First-principles data

Q: What does r²SCAN+rVV10 with HSE06 band edges give for a sulfur interstitial in tetragonal Ba₃TiS₅ [I4/mcm, no. 140]?
A: The number of unpaired electrons (q = +2) is 0.00, the number of unpaired electrons (q = +1) is 1, the number of unpaired electrons (q = 0) is 0.00 and the number of unpaired electrons (q = -2) is 0.00.

Q: What does r²SCAN with HSE06 band edges give for a boron interstitial in rhombohedral Al₄B₆O₁₅ [R3, no. 146] (remark: further charges may be stable)?
A: The number of unpaired electrons (q = +3) is 0.00, the number of unpaired electrons (q = +1) is 0.00, the number of unpaired electrons (q = 0) is 1, the number of unpaired electrons (q = -1) is 0.00 and the number of unpaired electrons (q = -3) is 0.00.

Q: What does r²SCAN with HSE06 band edges give for a fluorine-for-oxygen substitution in orthorhombic-I hafnium dioxide [Pbca, no. 61] (site 8c at 0.13 0.71 0.37)?
A: The number of unpaired electrons (q = +1) is 0.00, the number of unpaired electrons (q = 0) is 1 and the number of unpaired electrons (q = -1) is 0.00.

Task: estimate the r²SCAN with HSE06 band edges result for Ca vacancy in Ca5Si2N6 [C2/m] (site 4h at 0 0.24 0.5).
Answer: number of unpaired electrons (q = -1) 1 and number of unpaired electrons (q = -2) 0.00

Q: What does r²SCAN with HSE06 band edges give for a chlorine-for-oxygen substitution in monoclinic La₃AgO₆ [P2/m, no. 10] (site 4o at 0.14 0.25 0.83)?
A: The number of unpaired electrons (q = +1) is 0.00, the number of unpaired electrons (q = 0) is 1 and the number of unpaired electrons (q = -1) is 0.00.

Task: estimate the r²SCAN with HSE06 band edges result for Al on Mg's site in Ag2MgSnS4 [I-4] (remark: further charges may be stable).
Answer: number of unpaired electrons (q = +1) 0.00 and number of unpaired electrons (q = 0) 1

Task: estimate the r²SCAN with HSE06 band edges result for H on O's site in α-quartz SiO2 [P3221].
Answer: number of unpaired electrons (q = +1) 0.00, number of unpaired electrons (q = 0) 1 and number of unpaired electrons (q = -1) 0.00

Task: estimate the r²SCAN with HSE06 band edges result for a calcium-site vacancy in triclinic CaHfTi₂O₇ [P1̄, no. 2] (site 2i at 0.0 0.25 0.01).
Answer: number of unpaired electrons (q = +4) 0.00, number of unpaired electrons (q = +2) 2, number of unpaired electrons (q = +1) 1, number of unpaired electrons (q = 0) 0.00 and number of unpaired electrons (q = -2) 0.00

Task: estimate the r²SCAN with HSE06 band edges result for a potassium-site vacancy in monoclinic KZr(HPO₄)(PO₄) [P2/c, no. 13] (site 2e at 0 0.02 0.25) (remark: further charges may be stable).
Answer: number of unpaired electrons (q = 0) 1 and number of unpaired electrons (q = -1) 0.00

Task: estimate the r²SCAN with HSE06 band edges result for a zinc-site vacancy in stannite CuZn₂GaS₄ (remark: further charges may be stable).
Answer: number of unpaired electrons (q = -1) 1 and number of unpaired electrons (q = -2) 0.00

Q: What does r²SCAN+rVV10 with HSE06 band edges give for Zn vacancy in Mg2HgZnSe4 [I-42m] (remark: further charges may be stable)?
A: The number of unpaired electrons (q = +2) is 0.00, the number of unpaired electrons (q = 0) is 0.00, the number of unpaired electrons (q = -1) is 1 and the number of unpaired electrons (q = -2) is 0.00.

Task: estimate the r²SCAN with HSE06 band edges result for an aluminum-for-titanium substitution in orthorhombic Ba₄PtTi₂O₁₀ [Cmce, no. 64].
Answer: number of unpaired electrons (q = +1) 0.00, number of unpaired electrons (q = 0) 1 and number of unpaired electrons (q = -1) 0.00

Q: What does r²SCAN+rVV10 with HSE06 band edges give for a beryllium-site vacancy in tetragonal Cd₃BeTe₄ [I4̄2m, no. 121]?
A: The number of unpaired electrons (q = 0) is 0.00, the number of unpaired electrons (q = -1) is 1 and the number of unpaired electrons (q = -2) is 0.00.

Task: estimate the r²SCAN with HSE06 band edges result for a cobalt-for-gallium substitution in monoclinic Ga₃AlN₄ [Pm, no. 6] (site 1b at 0.0 0.5 0.5).
Answer: number of unpaired electrons (q = +2) 0.00, number of unpaired electrons (q = +1) 5, number of unpaired electrons (q = 0) 4 and number of unpaired electrons (q = -1) 3

Task: estimate the r²SCAN+rVV10 with HSE06 band edges result for a nitrogen-for-oxygen substitution in triclinic C₁₈H₁₂Lu₂O₁₄ [P1̄, no. 2] (site 2i at 0.03 0.54 0.62).
Answer: number of unpaired electrons (q = 0) 1 and number of unpaired electrons (q = -1) 0.00

Q: What does r²SCAN with HSE06 band edges give for O vacancy in Sc2In4O9 [P-3c1] (site 12g at 0.04 0.36 0.92) (remark: further charges may be stable)?
A: The number of unpaired electrons (q = +2) is 0.00, the number of unpaired electrons (q = +1) is 1 and the number of unpaired electrons (q = 0) is 0.00.